First-principles data

| crystal | space group | case | method | arsenic-75 quadrupolar coupling constant C_Q [MHz] | site spin magnetisation (Voronoi-cell integration) [electrons] |
|---|---|---|---|---|---|
| zinc blende GaAs | F-43m, cubic | V_Ga–O_As pair, charge 0, spin 1, about Cs symmetry, nucleus: As with 4 Ga at 2.45 to 2.48 Å, 4.11 Å from the atom with the most spin, mean of 2 alike | DD-PBE0 on HSE06 geometries | 15.2 | 0.043 |